{"compound": "spinel nickel germanate", "system": "under biaxial strain of -2% in the (001) plane", "method": "r2SCAN+rVV10", "net magnetic moment [μB per atom]": 0.57}
{"compound": "Cs2AgPbF6", "space_group": "Fm-3m", "method": "AM05+U+SOC", "density of states within about 0.2 eV of the Fermi level [states/eV per atom]": 0.153}
{"compound": "CdAlAsSe", "space_group": "R3m", "system": "at the lattice parameters of ZnAlAsSe", "method": "HSEsol", "calculated smallest direct gap [eV]": 2.532}
{"compound": "VPd5Zn", "space_group": "P4/mmm", "method": "HSE", "elastic constant C33 [GPa]": 192.0, "elastic constant C44 [GPa]": 92.55, "Poisson's ratio (Hill average)": 0.300, "longitudinal speed of sound in a polycrystal [km/s]": 4.985, "transverse speed of sound in a polycrystal [km/s]": 2.662, "elastic Debye temperature [K]": 358.0}
{"compound": "Ti2GaGe3", "space_group": "Amm2", "method": "GGA-PBEsol", "volume [Å³ per atom]": 15.5}
{"compound": "TiZrNi", "space_group": "I4mm", "method": "DFT-LDA", "calculated band gap [eV]": 0.00}
{"compound": "BaAlAu2Ga", "space_group": "I-4m2", "system": "on the lattice of BaMgAu2Ga", "method": "DFT-LDA", "density of states within about 0.2 eV of the Fermi level [states/eV per atom]": 0.594}
{"compound": "YInCO", "space_group": "P63mc", "method": "GGA-PBEsol", "lowest optical phonon at the zone centre (negative if imaginary) [cm⁻¹]": 56.41}
{"compound": "BaPbSe2", "space_group": "P63/mmc", "method": "MACE-MPA-0 (machine-learned potential)", "volume [Å³ per atom]": 33.6}
{"compound": "Na2Hf2O5", "space_group": "C2/m", "system": "uniaxially strained by +1.5% along [100], zero transverse strain", "method": "r²SCAN", "static dielectric constant": 9.8}
{"compound": "LiBaInSb2", "space_group": "I-4m2", "method": "r²SCAN", "lattice constant a [Å]": 4.522, "lattice constant c [Å]": 14.82, "density [g/cm³]": 5.507, "mean distance to the nearest neighbour [Å]": 3.059}
{"compound": "KLi2F3", "space_group": "I4/mmm", "method": "SevenNet-l3i5 (machine-learned potential)", "remark": "doubtful: the cell is unstable against strain in DFT", "elastic constant C11 [GPa]": 46.21, "elastic constant C12 [GPa]": 86.01, "elastic constant C13 [GPa]": 12.16, "elastic constant C33 [GPa]": 71.51, "elastic constant C44 [GPa]": 15.16}
{"compound": "Ag2AuSn2", "space_group": "P3m1", "method": "r²SCAN", "density of states within about 0.2 eV of the Fermi level [states/eV per atom]": 0.341, "Drude plasma energy (mean over directions) [eV]": 6.196, "Drude plasma energy (in the basal plane) [eV]": 6.744, "Drude plasma energy (along c) [eV]": 4.918, "resistivity times mean free path, ρλ (mean over directions) [10⁻¹⁶ Ω m²]": 13.85, "resistivity times mean free path, ρλ (in the basal plane) [10⁻¹⁶ Ω m²]": 12.01}
{"compound": "HfMnCu3Zn", "space_group": "R3m", "method": "GGA-PBEsol", "remark": "not the ground state", "Poisson's ratio (Hill average)": 0.319, "longitudinal speed of sound in a polycrystal [km/s]": 4.731, "transverse speed of sound in a polycrystal [km/s]": 2.438, "elastic Debye temperature [K]": 341.3}
{"compound": "Mg2CdZn2S5", "space_group": "I-4m2", "method": "GGA-PBEsol", "mean electron effective mass [electron masses]": 0.20}
{"compound": "Zn3S2Te", "space_group": "P3m1", "method": "Stillinger-Weber (force field)", "lowest optical phonon at the zone centre (negative if imaginary) [cm⁻¹]": 68.43}
{"compound": "Nb4B2SnAs", "space_group": "P-6m2", "method": "r²SCAN", "formation energy [eV per atom]": -0.65}
{"compound": "CsRbAs2H2", "space_group": "Cm", "method": "DFT-LDA", "highest zone-centre vibration of the computed cell [cm⁻¹]": 1989}
{"compound": "Ca2AlBiO6", "space_group": "R3", "method": "PBEsol+D3", "mean electron effective mass [electron masses]": 0.53}
{"compound": "CuInAl4O8", "space_group": "F-43m", "method": "MACE-MPA-0 (machine-learned potential)", "formation energy [eV per atom]": -2.54}
{"compound": "Hf3N2", "space_group": "R3m", "method": "HSE", "density of states within about 0.2 eV of the Fermi level [states/eV per atom]": 0.370}
{"compound": "InAl3Sb4", "space_group": "I-42m", "method": "PET-OMAD-S+D3(BJ) (machine-learned potential)", "volume [Å³ per atom]": 29.4}
{"compound": "KMg4Sb3", "space_group": "R-3m", "method": "GGA-PBEsol", "elastic Debye temperature [K]": 248.0}
{"compound": "Nb2CSi", "space_group": "Imm2", "method": "HSE", "formation energy [eV per atom]": -0.33}